Calculated properties

Within vdW-DF2, orthorhombic Zn₃Ir₃Mg₂ (Amm2, no. 38) is found to have a near-Fermi-level density of states (DOS, window half-width ≈ 0.4 eV) of 0.527 states/eV per atom.

Within HLE17, the point defect Pb_Al in tetragonal Al (I4/mmm, no. 139) (1 in 36) is found to have a near-Fermi-level density of states (DOS, window half-width ≈ 0.4 eV) of 0.394 states/eV per atom.

Within vdW-DF3-opt1, Sn substituting for Nb (site 2 of 2) in Ti2WNb2C5 (R3m) (1 in 8) (remark: doubtful: the cells may differ in a second way, such as a distortion that only some of them made, so their differences needn't come from the stated change) is found to have a near-Fermi-level density of states (DOS, window half-width ≈ 0.4 eV) of 0.321 states/eV per atom.

Within PBEsol, Cu4Li3 (C2/m) is found to have a near-Fermi-level density of states (DOS, window half-width ≈ 0.4 eV) of 0.297 states/eV per atom.

The neutral point defect Zr_Au in hexagonal InAuZr (P6₃/mmc, no. 194) (36-atom cell) was studied in HSE06, where its near-Fermi-level density of states (DOS, window half-width ≈ 0.4 eV) equals 0.426 states/eV per atom.

A neutral Sc vacancy (12-fold site) in Sc3Si (Pnma) (32-atom cell) was studied in r²SCAN, where its near-Fermi-level density of states (DOS, window half-width ≈ 0.4 eV) equals 1.148 states/eV per atom.

The neutral point defect V_Ba in tetragonal Bi₂Zn₂Ba (I4/mmm, no. 139) (25-atom cell) was studied in HSE06, where its near-Fermi-level density of states (DOS, window half-width ≈ 0.4 eV) equals 0.256 states/eV per atom.

Within HSE06, the point defect Nb_Co in L12 Co₃V (16.7% Nb) is found to have a near-Fermi-level density of states (DOS, window half-width ≈ 0.4 eV) of 0.549 states/eV per atom.

The point defect Cl_Se (next to 3 Zr) in trigonal PtZrSe₂Te₂ (P3m1, no. 156) (1 in 8) was studied in LDA, where its near-Fermi-level density of states (DOS, window half-width ≈ 0.4 eV) equals 0.317 states/eV per atom.

Within HISS, cubic ordered In₀.₇₅Ga₀.₂₅Bi (P4̄3m, no. 215) is found to have a near-Fermi-level density of states (DOS, window half-width ≈ 0.4 eV) of 0.325 states/eV per atom.

Within PBEsol, orthorhombic Cu₄AgPtNi₂ (Pmm2, no. 25) is found to have a near-Fermi-level density of states (DOS, window half-width ≈ 0.4 eV) of 0.829 states/eV per atom, a shear modulus (VRH average) of 65.41 GPa, a VRH-averaged elastic modulus E of 175.8 GPa, a maximum phonon frequency at Γ (simulation cell) of 263.8 cm^-1, a mixing energy relative to Ni₃AgCu₄ and Pt₃AgCu₄ in the Pmm2 structure of -19.12 meV atom⁻¹ and a VRH Poisson's ratio of 0.344.

Within HSE12, tetragonal GaAg₃Te₄ (I4̄2m, no. 121) is found to have a near-Fermi-level density of states (DOS, window half-width ≈ 0.4 eV) of 0.508 states/eV per atom.

The point defect Nb_V in orthorhombic Cu₃Pd₄V (Pmma, no. 51) (1 in 4) was studied in r²SCAN (remark: doubtful: the cells may be in different spin or electronic states, so their differences needn't come from the stated change), where its near-Fermi-level density of states (DOS, window half-width ≈ 0.4 eV) equals 0.536 states/eV per atom and its total spin moment ms of the cell equals 6.61 Bohr magnetons.

Within r2SCAN+rVV10, orthorhombic CoW₅Ta₆ (Immm, no. 71) is found to have a near-Fermi-level density of states (DOS, window half-width ≈ 0.4 eV) of 0.595 states/eV per atom.

The point defect N_S (site 1 of 8) in trigonal NbZrHf₂S₈ (P3m1, no. 156) (1 in 24) was studied in r2SCAN+D3(BJ), where its near-Fermi-level density of states (DOS, window half-width ≈ 0.4 eV) equals 0.297 states/eV per atom.

Within HSE06, the neutral point defect Ni_Co in cubic ZnNiCoZr (F4̄3m, no. 216) (32-atom cell) (remark: doubtful: the cells may be in different spin or electronic states, so their differences needn't come from the stated change) is found to have a near-Fermi-level density of states (DOS, window half-width ≈ 0.4 eV) of 0.320 states/eV per atom and a total spin moment ms of the cell of 9.058 Bohr magnetons.

The point defect Pd_Co in cubic CoV₃ (Pm3̄n, no. 223) (1 in 8) was studied in HISS (remark: doubtful: the average over energy may be far from the value at the Fermi level itself, and can even change the other way), where its near-Fermi-level density of states (DOS, window half-width ≈ 0.4 eV) equals 0.547 states/eV per atom.

Within r²SCAN, the point defect Al_Sn (9-fold site) in monoclinic Sn₂NiCa₂ (C2/m, no. 12) (1 in 12) is found to have a near-Fermi-level density of states (DOS, window half-width ≈ 0.4 eV) of 0.534 states/eV per atom.

A neutral Zn vacancy in ScPt2Zn3 (P6/mmm) (36-atom cell) was studied in PBEsol, where its near-Fermi-level density of states (DOS, window half-width ≈ 0.4 eV) equals 0.475 states/eV per atom.

Within HSE06, the point defect Al_Co in hexagonal CoW (P6₃/mmc, no. 194) (1 in 18) is found to have a near-Fermi-level density of states (DOS, window half-width ≈ 0.4 eV) of 0.541 states/eV per atom.

Within PBEsol, the point defect Ru_Al (site 2 of 3) in hexagonal Al₅Mo (P6₃22, no. 182) (1 in 40) is found to have a near-Fermi-level density of states (DOS, window half-width ≈ 0.4 eV) of 0.276 states/eV per atom.

The neutral point defect Si_Mg in tetragonal Ce₂MgSi₂ (P4/mbm, no. 127) (30-atom cell) was studied in PBEsol, where its near-Fermi-level density of states (DOS, window half-width ≈ 0.4 eV) equals 3.164 states/eV per atom, its total spin moment ms of the cell equals 7.57 Bohr magnetons and its maximum atom-resolved spin moment equals 0.545 Bohr magnetons.

Within PBEsol, the neutral point defect Fᵢ in 2H-NiAgO₂ (P6₃/mmc, no. 194) (32-atom cell) is found to have a near-Fermi-level density of states (DOS, window half-width ≈ 0.4 eV) of 0.426 states/eV per atom, a degree of spin polarisation around EF of 29.60 %, a total spin moment ms of the cell of 5.652 Bohr magnetons and a maximum atom-resolved spin moment of 1.014 Bohr magnetons.

Within GAM, Co2Pt3Cu3 (R3m) is found to have a near-Fermi-level density of states (DOS, window half-width ≈ 0.4 eV) of 0.928 states/eV per atom, a degree of spin polarisation around EF of -45.48 % and a maximum atom-resolved spin moment of 1.975 Bohr magnetons.

Within HSE06, the neutral point defect V_Al in tetragonal AlCo₂Ge (P4/mmm, no. 123) (32-atom cell) is found to have a near-Fermi-level density of states (DOS, window half-width ≈ 0.4 eV) of 0.274 states/eV per atom.

Within LDA, Mg3La4Ag (P4/mmm) is found to have a near-Fermi-level density of states (DOS, window half-width ≈ 0.4 eV) of 1.022 states/eV per atom.

Within LDA, Ta2Mo2S5Se3 (P3m1) is found to have a near-Fermi-level density of states (DOS, window half-width ≈ 0.4 eV) of 0.369 states/eV per atom.

Within HISS, a neutral Zr vacancy (site 2 of 5) in HfZr5NbN7 (R3m) (42-atom cell) is found to have a near-Fermi-level density of states (DOS, window half-width ≈ 0.4 eV) of 0.236 states/eV per atom.

Within PBEsol, the point defect In_Ag (11-fold site) in hexagonal Al₄Ag₆Y (P6̄m2, no. 187) (1 in 18) (remark: doubtful) is found to have a near-Fermi-level density of states (DOS, window half-width ≈ 0.4 eV) of 0.272 states/eV per atom.

Within HSE06, the point defect N_C (site 1 of 3) in rhombohedral NbZr₄C₅ (R3̄m, no. 166) (5% N) is found to have a near-Fermi-level density of states (DOS, window half-width ≈ 0.4 eV) of 0.179 states/eV per atom.

The neutral point defect Al_Ag in tetragonal Al₂AgV (P4/mmm, no. 123) (32-atom cell) was studied in OFR2, where its near-Fermi-level density of states (DOS, window half-width ≈ 0.4 eV) equals 0.546 states/eV per atom.

Within HISS, the point defect P_Se in parkerite-type Bi₂Rh₃Se₂ (1 in 8) is found to have a near-Fermi-level density of states (DOS, window half-width ≈ 0.4 eV) of 0.336 states/eV per atom.